Simulation summary

* gaseous SiCl3I, name: trichloroiodosilane: r2SCAN-D4//ωB97X-D3(BJ) (remark: this method's mean absolute error is over its lab check's limit) vertical ionization potential 9.90 eV
* gaseous HfCpH, name: (cyclopentadienyl)hydridohafnium: B2GP-PLYP-D3(BJ)//ωB97X-D3(BJ) (remark: not checked against measurements; a ground state's spin is unsure; a structure keeps a stray imaginary mode) vertical ionization potential 6.48 eV, first adiabatic ionization energy 6.14 eV
* gaseous ZrCl2(NH2), name: amidodichlorozirconium: CCSD(T)//ωB97X-D3(BJ) (remark: not checked against measurements) vertical ionization potential 7.29 eV, first adiabatic ionization energy 7.17 eV, EA_v 0.88 eV, EA_adiab 1.02 eV, vertical electron detachment energy of the anion 1.24 eV
* gaseous Rh(C5Me5)(C2H4), name: (ethylene)(pentamethylcyclopentadienyl)rhodium: B2GP-PLYP-D3(BJ)//ωB97X-D3(BJ) (remark: not checked against measurements) vertical ionization potential 6.28 eV, first adiabatic ionization energy 5.98 eV, EA_v 0.34 eV, EA_adiab 0.64 eV, vertical electron detachment energy of the anion 1.01 eV
* gaseous SeH(iPr), name: hydrido(isopropyl)selenium: r2SCAN-D4//ωB97X-D3(BJ) (remark: this method's mean absolute error is over its lab check's limit) vertical ionization potential 8.61 eV
* gaseous GeH2FCl, name: chlorofluorogermane: ωB97M-V//ωB97X-D3(BJ) vertical ionization potential 11.81 eV
* gaseous Nb(NtBu)Br, name: bromo(tert-butylimido)niobium: r2SCAN-D4//ωB97X-D3(BJ) (remark: not checked against measurements) vertical ionization potential 6.89 eV, first adiabatic ionization energy 6.73 eV, EA_v 1.08 eV, EA_adiab 1.49 eV, vertical electron detachment energy of the anion 1.81 eV
* gaseous PbH4, name: lead tetrahydride: PBE0-D3(BJ)//ωB97X-D3(BJ) (remark: not checked against measurements) vertical ionization potential 10.92 eV, adiabatic ionization potential (cation consists of loosely bound fragments) 8.31 eV
* gaseous Ni(dmap)2, name: bis(1-dimethylamino-2-propoxo)nickel: PBE0-D3(BJ)//ωB97X-D3(BJ) (remark: not checked against measurements) vertical ionization potential 6.30 eV, first adiabatic ionization energy 6.07 eV, EA_adiab 0.17 eV, vertical electron detachment energy of the anion 0.49 eV
* gaseous SiEt(OMe)3, name: ethyltrimethoxysilane: ωB97M-V//ωB97X-D3(BJ) (remark: not checked against measurements) vertical ionization potential 9.99 eV, first adiabatic ionization energy 8.95 eV
* gaseous PdCp, name: (cyclopentadienyl)palladium: CCSD(T)//ωB97X-D3(BJ) (remark: not checked against measurements; a structure keeps a stray imaginary mode) vertical ionization potential 6.98 eV, first adiabatic ionization energy 6.93 eV, EA_v 1.02 eV, adiabatic EA (anion rearranges during geometry optimization) 1.37 eV
* gaseous Al2Cl6, name: aluminium trichloride dimer: B2GP-PLYP-D3(BJ)//ωB97X-D3(BJ) vertical ionization potential 11.55 eV, first adiabatic ionization energy 10.92 eV
* gaseous InH2(OSiMe3), name: dihydrido(trimethylsiloxo)indium: PBE0-D3(BJ)//ωB97X-D3(BJ) (remark: not checked against measurements) vertical ionization potential 9.28 eV, first adiabatic ionization energy 8.48 eV, EA_v 0.29 eV, EA_adiab 0.90 eV, vertical electron detachment energy of the anion 1.84 eV
* gaseous ZrCl3(NH2), name: amidotrichlorozirconium: B2GP-PLYP-D3(BJ)//ωB97X-D3(BJ) (remark: not checked against measurements) vertical ionization potential 10.43 eV, first adiabatic ionization energy 9.72 eV, EA_v 0.43 eV, EA_adiab 0.96 eV, vertical electron detachment energy of the anion 1.53 eV
* gaseous TaMeCl4, name: tetrachloro(methyl)tantalum: PBE0-D3(BJ)//ωB97X-D3(BJ) (remark: not checked against measurements) vertical ionization potential 10.60 eV, first adiabatic ionization energy 9.00 eV, EA_v 1.88 eV, EA_adiab 2.11 eV, vertical electron detachment energy of the anion 2.41 eV
* gaseous Si(allyl)H3, name: (allyl)silane: CCSD(T)//ωB97X-D3(BJ) (remark: not checked against measurements) vertical ionization potential 9.60 eV, first adiabatic ionization energy 8.96 eV
* gaseous Re(NMe2), name: (dimethylamido)rhenium: PBE0-D3(BJ)//ωB97X-D3(BJ) (remark: not checked against measurements) vertical ionization potential 6.56 eV, EA_v 0.48 eV, EA_adiab 0.65 eV
* gaseous ZnEt(OEt), name: ethoxo(ethyl)zinc: PBE0-D3(BJ)//ωB97X-D3(BJ) (remark: not checked against measurements) vertical ionization potential 9.01 eV, first adiabatic ionization energy 8.63 eV
* gaseous CrO2F, name: fluorodioxochromium: r2SCAN-D4//ωB97X-D3(BJ) (remark: not checked against measurements; the double hybrid and the other functionals disagree) vertical ionization potential 11.03 eV, first adiabatic ionization energy 10.74 eV, EA_v 2.35 eV, EA_adiab 2.83 eV
* gaseous MgMe, name: methylmagnesium: PBE0-D3(BJ)//ωB97X-D3(BJ) (remark: not checked against measurements) vertical ionization potential 6.72 eV, first adiabatic ionization energy 6.70 eV, EA_v 0.74 eV, EA_adiab 0.81 eV, vertical electron detachment energy of the anion 0.79 eV
* gaseous ZrF4(PMe3), name: tetrafluoro(trimethylphosphine)zirconium: ωB97M-V//ωB97X-D3(BJ) (remark: not checked against measurements) vertical ionization potential 9.87 eV, first adiabatic ionization energy 8.45 eV
* gaseous MoCl(OMe), name: chloro(methoxo)molybdenum: B2GP-PLYP-D3(BJ)//ωB97X-D3(BJ) (remark: not checked against measurements) vertical ionization potential 7.82 eV, first adiabatic ionization energy 7.28 eV, EA_adiab 1.39 eV, vertical electron detachment energy of the anion 1.94 eV
* gaseous AlMeEt, name: ethyl(methyl)aluminium: B2GP-PLYP-D3(BJ)//ωB97X-D3(BJ) (remark: not checked against measurements) vertical ionization potential 6.87 eV, EA_v 0.56 eV, EA_adiab 0.85 eV, vertical electron detachment energy of the anion 1.07 eV
* gaseous SiH2(OMe), name: dihydrido(methoxo)silicon: ωB97M-V//ωB97X-D3(BJ) (remark: not checked against measurements) vertical ionization potential 7.95 eV, first adiabatic ionization energy 6.89 eV, EA_v 0.62 eV, EA_adiab 1.38 eV, vertical electron detachment energy of the anion 2.04 eV
* gaseous TeH(SMe), name: hydrido(methanethiolato)tellurium: CCSD(T)//ωB97X-D3(BJ) (remark: not checked against measurements) vertical ionization potential 8.65 eV, first adiabatic ionization energy 8.10 eV, EA_adiab 0.81 eV, vertical electron detachment energy of the anion 1.60 eV
* gaseous Ga(NEtMe)3, name: tris(ethylmethylamido)gallium: PBE0-D3(BJ)//ωB97X-D3(BJ) vertical ionization potential 7.10 eV
* gaseous Si(vinyl), name: vinylsilicon: B2GP-PLYP-D3(BJ)//ωB97X-D3(BJ) (remark: not checked against measurements) vertical ionization potential 6.90 eV, first adiabatic ionization energy 6.73 eV, EA_v 1.00 eV, EA_adiab 1.04 eV, vertical electron detachment energy of the anion 1.06 eV
* gaseous CF2ICF2I, name: tetrafluoro-1,2-diiodoethane: ωB97M-V//ωB97X-D3(BJ) vertical ionization potential 10.09 eV
* gaseous HfI3, name: hafnium triiodide: r2SCAN-D4//ωB97X-D3(BJ) (remark: not checked against measurements) vertical ionization potential 7.42 eV, first adiabatic ionization energy 7.30 eV
* gaseous SbH2(SiH3), name: dihydrido(silyl)antimony: CCSD(T)//ωB97X-D3(BJ) (remark: not checked against measurements) vertical ionization potential 9.24 eV, first adiabatic ionization energy 8.54 eV
* gaseous PH2(OSiMe3), name: (trimethylsiloxy)phosphine: PBE0-D3(BJ)//ωB97X-D3(BJ) (remark: not checked against measurements) vertical ionization potential 9.22 eV, first adiabatic ionization energy 8.16 eV
* gaseous AlMe3(AsH3), name: (arsine)trimethylaluminium: CCSD(T)//ωB97X-D3(BJ) (remark: not checked against measurements) vertical ionization potential 9.33 eV, first adiabatic ionization energy 8.29 eV, adiabatic electron affinity (anion is a weakly bound complex of fragments) 0.44 eV, VDE (anion optimizes to a loose complex of fragments) 2.66 eV